When the reaction MoCl5 → MoCl4* + Cl* at a full inhibitor layer of 1-octanethiol (bound by OctSH → C8H17S* + ½ H2; 5.9 per nm²) on bare Mo(110) slab (1.54 nm² surface unit cell) is calculated with optB88-vdW//r2SCAN+rVV10 (remark: not checked against measurements; the top may be a constrained point on the way into the layer), the E_TS − E(separated reactants) is 2.63 eV.
When the reaction O-H* + WCl5 → O-WCl4* + HCl at a full inhibitor layer of (dimethylamino)trimethylsilane (bound by SiMe3(NMe2) + H* → SiC3H9* + C2H7N; 2.7 per nm²) on amorphous Al2O3 with 7.2 OH per 100 Å² of surface (1.11 nm² surface unit cell) is calculated with rev-vdW-DF2//r2SCAN+rVV10 (remark: not checked against measurements; from a constrained structure, not a true saddle; one patch of a glass that a learned potential made; the slab has a lower form), the E_TS − E(separated reactants) is 0.91 eV, the E_a from the adsorbed state is 1.48 eV and the inhibitor-induced shift in transition-state energy (inhibited minus uninhibited surface, each at its best site) is 2.11 eV.
When the reaction [C6H6N]* + Hf(MeCp)2Me(OMe) → Me* + [C6H6N]Hf(MeCp)2(OMe)* (Hf(MeCp)2Me(OMe) = methoxo(methyl)bis(methylcyclopentadienyl)hafnium) at a full inhibitor layer of aniline (bound by aniline → C6H6N* + ½ H2; 1.9 per nm²) on bare Ru(0001) (1.57 nm² cell) is calculated with optB88-vdW//r2SCAN+rVV10 (remark: not checked against measurements), the E_TS − E(separated reactants) is -0.43 eV, the E_a from the adsorbed state is 0.78 eV and the reaction energy to the adsorbed products, relative to the separated reactants is -1.55 eV.
When the reaction SiMe(NMe2)3 → SiC7H21N3(H)* (in which the surface's O-H bond parts, with what it took from the surface in brackets; SiMe(NMe2)3 = tris(dimethylamino)(methyl)silane) on amorphous SiO2 with 4.1 OH per 100 Å² of surface (1.45 nm² surface unit cell) is calculated with rev-vdW-DF2//r2SCAN+rVV10 (remark: r2SCAN+rVV10 missed its lab check on barriers; one patch of a glass that a learned potential made; the reference surface relaxed to a lower form; the slab has a lower form), the E_TS − E(separated reactants) is -0.93 eV.
We ran optB88-vdW//r2SCAN+rVV10 on the reaction MoCl5 → MoCl4* + Cl* at a full inhibitor layer of butyl(dimethylamino)dimethylsilane (bound by SiMe2(nBu)(NMe2) → SiC8H20N* + ½ H2; 2.0 per nm²), less one molecule per cell, on bare W(110) slab (1.48 nm² surface unit cell) (remark: not checked against measurements; from a constrained structure, not a true saddle) and found that its E_TS − E(separated reactants) is -5.80 eV and its inhibitor-induced shift in transition-state energy (inhibited minus uninhibited surface, each at its best site) is 0.20 eV.
When the reaction Mo(NtBu)2(NMe2)2 → Mo(NtBu)2(NMe2)* + NMe2* (Mo(NtBu)2(NMe2)2 = bis(tert-butylimido)bis(dimethylamido)molybdenum) at a full inhibitor layer of butanethiol (bound by BuSH → C4H9S* + ½ H2; 5.6 per nm²), less one molecule per cell, on bare TiN(100) (1.78 nm² cell) is calculated with rev-vdW-DF2//r2SCAN+rVV10 (remark: not checked against measurements; a surface atom is drawn up, over an unknown barrier; from a constrained structure, not a true saddle; its electronic state is in doubt; the reference layer relaxed to a lower form), the E_TS − E(separated reactants) is 5.34 eV, the E_a from the adsorbed state is 5.97 eV and the inhibitor-induced shift in transition-state energy (inhibited minus uninhibited surface, each at its best site) is 7.52 eV.
We ran ωB97M-V//r2SCAN+rVV10 on the reaction [C6H13S]* + HfCl4 → Cl* + [C6H13S]HfCl3 at a full inhibitor layer of hexanethiol (bound by HexSH + OH* → C6H13S* + H2O; 4.2 per nm²) on amorphous HfO2 with 6.7 OH per nm² (1.19 nm² cell) (remark: not checked against measurements; from a constrained structure, not a true saddle; one patch of a glass that a learned potential made; the top may be a constrained point on the way into the layer) and found that its E_TS − E(separated reactants) is 0.10 eV.
When the reaction Si-C + HCl → Si-Cl + H-C of one molecule with one Si-C bond in organosilicate glass (SiCOH) with 25% of its bridges as Si-CH2-Si (Si32C16O48H32 model) (one typical bond, r = 1.86 Å, θ(Si–C–X) = 107°/110°/115°, nearest neighbors of attacked Si: 2 O and 2 C, of leaving C: 2 H and 2 Si) is calculated with r2SCAN on r2SCAN+rVV10 geometries (remark: barely checked against measurements; the glass is a bond-switching model; probably about 0.2 eV too low, to judge by coupled cluster on molecules), the ΔE‡ (relative to the separated gas molecule and glass) is 2.06 eV and the barrier height from the molecule's lowest-energy configuration adjacent to the bond is 1.75 eV.
When the reaction Ru(tmm)(CO)3 → Ru(tmm)(CO)2* + CO (Ru(tmm)(CO)3 = tricarbonyl(trimethylenemethane)ruthenium) at a full inhibitor layer of (dimethylamino)trimethylsilane (bound by SiMe3(NMe2) + H* → SiC3H9* + C2H7N; 2.0 per nm²) on OH/NH-covered β-Si3N4(0001), with 6.0 OH nm⁻² and 6.0 NH nm⁻² (1.50 nm² surface unit cell) is calculated with HSE06-D3(BJ)//r2SCAN+rVV10 (remark: not checked against measurements; a higher saddle may lie on the way; an unconfirmed saddle; the slab has a lower form), the E_TS − E(separated reactants) is 2.52 eV, the E_a from the adsorbed state is 2.99 eV and the inhibitor-induced shift in transition-state energy (inhibited minus uninhibited surface, each at its best site) is 1.38 eV.
We ran rev-vdW-DF2//r2SCAN+rVV10 on the reaction HfCl4 → HfCl3* + Cl* at a full inhibitor layer of (dimethylamino)trimethylsilane (bound by SiMe3(NMe2) → SiC5H14N* + ½ H2; 2.0 per nm²) on bare Cu(100) slab (1.01 nm² surface unit cell) (remark: not checked against measurements; the inhibitors move aside, over an unknown barrier; the top may be a constrained point on the way into the layer) and found that its E_TS − E(separated reactants) is 0.30 eV and its inhibitor-induced shift in transition-state energy (inhibited minus uninhibited surface, each at its best site) is 1.11 eV.
When the reaction P=O + HF → P(F)-OH of one molecule with one P=O bond in Si28B6P4O75 model of BPSG with three B and two P for every 14 Si (at one 1.46 Å bond picked for a low transition state and for a low product, with the attacked P bonded to 4 O, and the double bond's O to 1 P) is calculated with r2SCAN on r2SCAN+rVV10 geometries (remark: barely checked against measurements; the glass is a bond-switching model; other bonds change too; probably about 0.2 eV too low, to judge by coupled cluster on molecules; the highest of 2 saddles), the ΔE‡ (relative to the separated gas molecule and glass) is 0.14 eV and the barrier height from the molecule's lowest-energy configuration adjacent to the bond is 0.53 eV.
We ran r2SCAN on r2SCAN+rVV10 geometries on the reaction Si-H + NH3 → Si-NH2 + H2 of one molecule with one Si-H bond in a-SiC:H (42 at.% H, Si40C44H60) (arithmetic mean across 3 typical bonds) (remark: barely checked against measurements; the glass is a bond-switching model; probably about 0.2 eV too low, to judge by coupled cluster on molecules; at some sites a higher saddle may lie on the way) and found that its ΔE‡ (relative to the separated gas molecule and glass) is 2.28 eV and its barrier height from the molecule's lowest-energy configuration adjacent to the bond is 2.17 eV.
We ran r2SCAN+rVV10 on the reaction B-O + H2O → B-OH + H-O of one molecule with one B-O bond in BSG dielectric containing four boron atoms per 15 silicon atoms (represented by Si30B8O72) (attack on B with 3 O ligands, at one bond of length 1.37 Å selected for a low TS, leaving O attached to 1 B and 1 Si at 124° relative to the bond) (remark: barely checked against measurements; the glass is a bond-switching model; probably about 0.2 eV too low, to judge by coupled cluster on molecules) and found that its ΔE‡ (relative to the separated gas molecule and glass) is 0.25 eV and its barrier height from the molecule's lowest-energy configuration adjacent to the bond is 0.83 eV.
We ran optB88-vdW//r2SCAN+rVV10 on the reaction [C4H9S]* + MoO2Cl2 → Cl* + [C4H9S]MoO2Cl at a full inhibitor layer of butanethiol (bound by BuSH + OH* → C4H9S* + H2O; 3.1 per nm²) on amorphous Ta2O5 with 4.7 OH per nm² (1.27 nm² cell) (remark: not checked against measurements; an unconfirmed saddle; one patch of a glass that a learned potential made; the slab has a lower form) and found that its E_TS − E(separated reactants) is -0.50 eV and its E_a from the adsorbed state is 0.43 eV.
We ran r2SCAN+rVV10 on the reaction [C4H7O]* + Ru(EtCp)2 → EtCp* + [C4H7O]Ru(EtCp)* (Ru(EtCp)2 = bis(ethylcyclopentadienyl)ruthenium) at a full inhibitor layer of butanal (bound by butanal → C4H7O* + ½ H2; 6.1 per nm²), less one molecule per cell, on bare Co(0001) slab (1.47 nm² surface unit cell) (remark: not checked against measurements; a structure isn't fully relaxed; from a constrained structure, not a true saddle; the reference layer relaxed to a lower form) and found that its E_TS − E(separated reactants) is 5.74 eV and its E_a from the adsorbed state is 6.17 eV.